With r2SCAN ΔSCF on r2SCAN+rVV10 geometries, we obtain for a Cl atom (bonded to Sn; one of 2 alike) of intact adsorbed SnCl4 on pristine (0001) facet of α-phase Al2O3 (at a coverage of 0.73/nm²) (remark: not checked against measurements; partly dissociated, with a bond stretched by over 18%; at best metastable, as a reacted form is lower) a Cl 2p3/2 binding energy shift relative to Cl bonded to Sn in gas-phase SnCl4 of -3.20 eV, a Cl 2p3/2 binding-energy shift excluding final-state relaxation, relative to Cl bound to Sn in gaseous SnCl4 of -2.13 eV and a core-hole screening part of the Cl 2p3/2 CLS relative to Cl bonded to Sn in an isolated SnCl4 molecule of -1.07 eV.
With optB86b-vdW on r2SCAN geometries, we obtain for Mo at a substitutional site in cubic Au (#225) (remark: not checked against measurements) a Mo defect formation energy (reference: elemental bulk Mo) of 1.32 eV.
With r2SCAN on r2SCAN+rVV10 geometries, we obtain for a C atom (bonded to 3 H and C; one of 2 alike) of intact adsorbed HNEt2 on O-covered Ir(111) (0.25 ML, fcc sites, 2×2) (at a coverage of 0.98/nm²) a ground-state QTAIM charge of C of 0.04 e, a Bader charge of C with the core hole (hole charge included) of -1.10 e, a ΔN_Bader of the adsorbate (core-hole state minus ground state, overestimates charge transfer) of 0.29 and a full span of initial-state C 1s XPS shifts within the set of like atoms (highest − lowest) of 0.27 eV.
Calculations on a surface Ga atom (bonded to 3 N, and to N of the adsorbate; level with the adsorbate-free surface's top heavy atom) beside intact adsorbed SiMe3(NMe2) on bare GaN(10-10) (coverage 1.01 per nm²) with HSE06 ΔSCF on r2SCAN+rVV10 geometries (remark: its lab check passed, but had no case like this; at best metastable, as a reacted form is lower) yield a Ga 2p3/2 chemical shift referenced to the substrate's own Ga 2p3/2 line of 0.32 eV.
Calculations on gaseous InEt (name: ethylindium) with binary-encounter-Bethe (BEB) theory on G0W0 levels//ωB97X-D3(BJ) (remark: not checked against measurements) yield an electron-impact ionization rate constant (Maxwellian EEDF, Te = 2 eV) of 9.7e-16 m³/s, an electron-impact ionization rate constant (Maxwellian EEDF, Te = 3 eV) of 5e-15 m³/s, an electron-impact ionization rate constant (Maxwellian EEDF, Te = 5 eV) of 2.3e-14 m³/s and an electron-impact ionization rate constant (Maxwellian EEDF, Te = 10 eV) of 9.5e-14 m³/s.
Calculations on SiH2(NEt2)2 adsorbed on bare β-Si3N4(0001) (coverage 0.67 per nm², reacted: split into SiC8H21N2 (on N and Si) and H (on Si), 1 Si-H bond opened) with HSE06-D3//r2SCAN+rVV10 (remark: not checked against measurements; the surface is metastable, as it has a lower form; other products may be lower) yield an energy of reactive adsorption from the gas phase, negative for exothermic adsorption of -5.62 eV.
With optB88-vdW//rev-vdW-DF2, we obtain for the surface reaction Al(CH3)2Cl* → Al(CH3)2* + Cl* on aluminum-terminated Al3Ti(110) precovered with 8.6 CH3/nm² (supercell area of 1.4 nm²) (remark: the same calculation in rev-vdW-DF2 missed its lab check on clean surfaces' barriers; the layer has a lower arrangement that the search missed; the saddle has no imaginary mode on a rigid slab; the surface itself rearranges; the layer rearranges into a lower form than its reference; the layer is metastable; a reactant or product has no intact minimum; the clean surface's value is doubtful) a ΔETS relative to the clean surface (gas-phase reference for both) of 3.81 eV.
Calculations on monoclinic (P21/c) HfO2 with V on 12.5% of the cation sites and N on 6.25% of the anion sites (stress-free, one quasi-random Hf28V4O60N4 cell) with r2SCAN+rVV10 (remark: not checked against measurements) yield an average high-frequency dielectric constant ε∞ of 5.03.
Calculations on the Mn impurity on the (0001) surface of hexagonal Ru (#194) (Mn substituting for a step-edge Ru atom at the close-packed A step (square microfacet), one per 8.1 Å of step, unreconstructed vicinal (01-19) surface, alternating A and B steps, mean terrace width 10.5 Å) with DFT-PBEsol yield a μ(Mn) of 3.3 μ_B.
Calculations on the reaction 2 Ni(iPr-dad)2(g) + 5 Al(CH3)2Cl(g) → Ni2Al3(s) + 3/2 AlCl3(g) + 1/2 AlCl(g) + 17 C2H2(g) + 8 HCN(g) + 26 H2(g) (iPr-dad: 1,4-diisopropyl-1,4-diazabutadiene) with r2SCAN+rVV10//rev-vdW-DF2 (remark: this method missed its lab check, putting depositions too far uphill) yield a reaction energy without zero-point or thermal corrections of 67.82 eV, a reaction Gibbs energy at 200 °C with all gaseous species at partial pressures of 1 bar of 30.07 eV, a reaction Gibbs energy at 300 °C with all gaseous species at partial pressures of 1 bar of 23.70 eV and a reaction Gibbs energy at 400 °C with all gaseous species at partial pressures of 1 bar of 17.27 eV.
Calculations on an O atom (bonded to 3 In and 1 Ga; 3.18 Å from the defect) at two interstitial H from a split H2 (charge 0; as one H on metal and a hydroxyl; the metals nearest to either H are In at 1.8 Å, Ga at 2.6 Å, In at 2.7 Å, In at 2.7 Å and In at 2.8 Å) in amorphous In-Ga mixed oxide with a molar In-to-Ga ratio of 2:1 with DFT-r2SCAN (remark: such values missed their lab check; a learned potential made the glass) yield a ¹⁷O C_Q of 2.25 MHz and an EFG asymmetry parameter η of 0.69.
Calculations on the O PKA in HfO2 (baddeleyite, monoclinic, a < b < c, β = 99°, PKA with 3 Hf nearest bonded neighbours, 192 atoms, 0 K, PKA [0.28 -0.91 -1], angle to a bonded-neighbour direction 45°, impact parameter 0.3 Å relative to the O atom 2.5 Å ahead, ER = 39.1 eV, single trajectory) with r2SCAN molecular dynamics (remark: the pseudopotentials are a few % off in the closest collision) yield a recoil atom displacement after 314.31 fs of 0.14 Å and a recoil atom displacement after 468.05 fs of 0.25 Å.
Calculations on a Ga atom (bonded to 5 O; 3.52 Å from the defect) at an O vacancy holding one H (charge -1; as H on metal; the missing O was bonded to 1 In and 2 Zn; nearest metals Zn at 1.7 Å, Zn at 1.9 Å, In at 2.3 Å, Ga at 3.3 Å and Ga at 3.7 Å) in amorphous phase of In-Ga-Zn-O with 1:2:1 cation stoichiometry with DFT-r2SCAN (remark: such values missed their lab check; a learned potential made the glass; metals trap two of the electrons, and in HSE06 such forms are almost never as stable as charge +1) yield a quadrupole interaction constant C_Q of the ⁷¹Ga nucleus of 11.4 MHz and an EFG asymmetry parameter η of 0.82.
Calculations on an O atom (neighbours In at 2.10 Å (which has 5 O), In at 2.18 Å (5 O), In at 2.33 Å (6 O)) in amorphous In-Zn mixed oxide with a molar In-to-Zn ratio of 5:1 (quenched structure 1 without defects, reorganized into a lower-energy form, spectrum broadened by 1 eV, energy scale aligned using the measured ZnO peak) with r2SCAN with half a core hole (remark: such values missed their lab check; a learned potential made the glass) yield an O K-edge XANES onset energy at σ = 0.25 Mb of 530.67 eV, an O K-edge XAS intensity-weighted average energy (IWAE, 528–548 eV) of 537.87 eV, an O K-edge NEXAFS peak position (1st of 3) of 532.7 eV, an energy position of oxygen K-edge XANES peak 2 of 3 of 537.3 eV and a position of the 3rd of 3 oxygen K-edge X-ray absorption peaks of 545.8 eV.
Calculations on B on Al's site next to Si on Al's site in wurtzite AlN (P63mc) (charge +1, C1 symmetry) with HSE06 at r2SCAN's lattice yield a mean B–N distance (defect B to 3 N neighbours) of 1.550 Å and a mean Si–N distance (defect Si to 2 N neighbours) of 1.751 Å.
Calculations on the bound Ar–vacancy pair, with the vacancy on the Ru site, in tetragonal Ru2Al3 (#139) (Ar coordinated by 9 Al and 5 Ru) with DFT-r2SCAN (remark: rough, from a coarse k-mesh) yield a relaxation volume of 15.5 Å³.
Calculations on crystalline Be4(NO3)6O (molecular crystal, space group Pa-3, 8 formula units per primitive cell) with rev-vdW-DF2 (remark: this method missed its lab check on differences between like compounds) yield a ZPE correction to the sublimation energy of -4.2 kJ mol⁻¹.
Calculations on CaTiO3 (perovskite, 8 f.u. cell, 1 Zn in place of Ti, 2 La in place of Ca) (most favorable arrangement found, P1 symmetry, no external stress) with r2SCAN+rVV10 (remark: not checked against measurements) yield an average Zn bond length of 2.058 Å, a minimum bond length around Zn of 2.030 Å, an ECoN(Zn) of 6, a maximum deviation of zinc from its ideal crystallographic position of 0.07 Å and a maximum deviation of oxygen from its ideal crystallographic position of 0.49 Å.
With ωB97X-D3(BJ), we obtain for the product complex of the gas-phase ligand exchange In(CH3)F2 + Al(CH3)3 → In(CH3)2F + Al(CH3)2F (singlet) a d(Al–F) for the bond formed by the reaction of 1.80 Å and an aluminum-fluorine bond order from Mayer analysis for the bond that the reaction forms of 0.66.
With DFT-r2SCAN, we obtain for an O atom (bonded to 4 In; 3.48 Å from the defect) at an O vacancy holding one H (charge +1; as H on metal; the missing O was bonded to 2 In and 1 Ga; nearest metals In at 1.8 Å, In at 2.2 Å, Ga at 2.8 Å, In at 3.2 Å and In at 3.6 Å) in amorphous In-Ga-Zn oxide (In:Ga:Zn = 10:1:1) (remark: not checked against measurements; a learned potential made the glass; without the cell's charged background, about 0.2 eV higher per unit of positive charge; with the core hole its sign may differ) an initial-state chemical shift of the O 1s binding energy from its mean in the defect-free film of 0.31 eV and an initial-state O 1s core-level binding energy shift relative to the same atom in the defect-free structure of 0.27 eV.
Calculations on the gas-phase dissociative electron attachment e⁻ + Ti(OMe)4(SMe2) → Ti(OMe)3(SMe2)⁻ (as loosely held pieces) + OCH3 with B2GP-PLYP-D3(BJ)//ωB97X-D3(BJ) (remark: not checked against measurements) yield a thermochemical threshold Eth(0 K) of 4.21 eV.
Calculations on gaseous HgI2 in the saturated vapor over solid HgI2 (structure: layered, space group: P42/nmc, formula units per primitive cell: 8) with r2SCAN+rVV10//rev-vdW-DF2 (remark: the same calculation in rev-vdW-DF2 missed its lab check on differences between like compounds; melting and decomposition are ignored) yield a vapor mole fraction yi at P_sat = 1 Torr of 1.
With DFT-r2SCAN, we obtain for an O atom (bonded to 2 In and 2 Zn; 3.73 Å from the defect) at interstitial H (charge -1; as a hydroxyl; nearest metals Zn at 2.5 Å, Zn at 2.8 Å, In at 2.8 Å, In at 2.8 Å and Zn at 2.8 Å) in amorphous phase of In-Ga-Zn-O with 5:1:3 cation stoichiometry (remark: not checked against measurements; a learned potential made the glass; it may ionize in a larger cell; metals trap two of the electrons, and in HSE06 such forms are almost never as stable as charge +1; includes a lasting rearrangement of the glass; without the cell's charged background, about 0.2 eV higher per unit of positive charge; with the core hole its sign may differ) an initial-state chemical shift of the O 1s binding energy from its mean in the defect-free film of 0.04 eV and an initial-state O 1s core-level binding energy shift relative to the same atom in the defect-free structure of 0.29 eV.
Calculations on zinc substituting for hafnium near the interface of amorphous HfO2 on amorphous InGaZnO4 (a-HfO2 side, 0.5 Å from interface 2, site with 8 O nearest neighbors) with HISS (remark: one site in one model; involves a charge at which the stack's own anions bond to each other; not converged with the cell's size; the same calculation in HSE06 missed its lab check) yield a 0/-2 CTL referenced to the VBM of amorphous InGaZnO4 of 2.33 eV.
Calculations on one added atom of calcium in cubic Al2Ca (#227) (on an Al site, having kicked out the Al atom) with r2SCAN + dilute-defect thermodynamics (remark: not checked against measurements) yield a low-T effective defect formation energy, E_f^eff, for the on-stoichiometry crystal of 4.51 eV.
Calculations on the band of the symmetric O-H stretch of hydrogen-bonded OH2 bonded to La (one mode per cell) at the reacting site before the step La-O-H* + HfCl4 → La-O-HfCl3* + HCl (earlier: LaCp3 binds at O-H and loses Cp as CpH, then H2O replaces the grafted group's Cp with OH, releasing CpH (twice)) on α-cristobalite SiO2(101) surface with 4.9 single silanol groups per nm² (1.6 nm² surface cell) with DFT-PBEsol (remark: not checked against measurements; other bonds also changed, which the equation doesn't show; rough, from few k-points) yield an IR band intensity per simulation cell (sum over both field directions parallel to the surface) of 55 km/mol.
Calculations on an O atom (bonded to C, and to Ta of the surface) of intact adsorbed CF3COOH on bare cubic TaN(100), distorted (coverage 0.65 per nm²) with PBEsol ΔSCF on r2SCAN+rVV10 geometries (remark: its lab check passed, but had no case like this; the thin slab distorts; the surface is metastable, as it has a lower form; the slab is probably too thin, so it may be 0.4 eV off) yield an O 1s BE (vs. EF, one-point calibration to experiment) of 531.25 eV.
Calculations on a 4-atom Pd cluster on bare rutile TiO2(110) (lowest form found, unreacted with the surface) with rev-vdW-DF2 (remark: the same calculation in r2SCAN+rVV10 missed its lab check; depends on the slab's thickness) yield an island binding energy per atom with respect to well-separated adatoms (> 0 if bound) of 0.83 eV, a single-atom removal energy, referenced to an isolated adatom on the surface of 1.54 eV, an energy per atom relative to the bulk metal of 1.52 eV, a per-atom atomisation energy of the adsorbed cluster into gas-phase atoms, leaving the clean slab of 2.51 eV and a splitting energy into 2-atom + 2-atom adsorbed clusters of 1.93 eV.
Calculations on Mo3Al (Pm-3n) (Cr3Si-type structure, in tension along [111], other stresses relaxed) with DFT-r2SCAN (remark: not checked against measurements) yield an engineering strain corresponding to the ideal tensile strength of 22.5 %.
Calculations on Be on Si's site next to P on C's site in 4H-SiC (P63mc) (in its lowest form at each charge) with DFT-r2SCAN (remark: not checked against measurements) yield a minimum principal component of the elastic dipole tensor for q = 0 (positive = expansive) of 5.2 eV, a second-largest principal component of the elastic dipole tensor for charge state 0 (positive if the defect expands the lattice) of 14.5 eV and a maximum eigenvalue of the elastic dipole tensor Pij for q = 0 (positive = expansive) of 15.1 eV.
With DFT-r2SCAN, we obtain for Al-site P in monoclinic YAl3N4 (#8) (ordered compound, not a random alloy, Wyckoff site 2a, 4 × N at d_avg = 1.96 Å) (remark: a lower state may be missing; this charge state isn't settled) a μ_P in the PAW sphere at defect charge state q = -3 of 0.28 μ_B.
With DFT-HSE06, we obtain for P on Zn's site in MgZn7Se8 (F-43m) (an ordered alloy, on the 24g site with 4 Se neighbours at a mean 2.46 Å) a shortest P–Se bond length, q = +3 of 2.25 Å, an off-center displacement of P (charge state +3) of 0.00 Å, a shortest P–Se bond length, q = +2 of 2.34 Å, an off-center displacement of P (charge state +2) of 0.01 Å, a shortest P–Se bond length, q = +1 of 2.41 Å and an off-center displacement of P (charge state +1) of 0.08 Å.